Calculated properties

Calculations on Nb3V3CoRh (R3) with HISS yield a V/N of 15 A^3/atom.
With SevenNet-l3i5 (machine-learned potential), we obtain for YbNi₂Si₂ (I4/mmm, No. 139) a V/N of 15 A^3/atom.
Calculations on Hf₆N₅ (C2/m, No. 12) with PET-MAD-S 1.6 (machine-learned potential) yield a V/N of 13 A^3/atom.
Calculations on Sc₂CrC₂ (C2/m, No. 12) with GGA-PBEsol yield a V/N of 13 A^3/atom.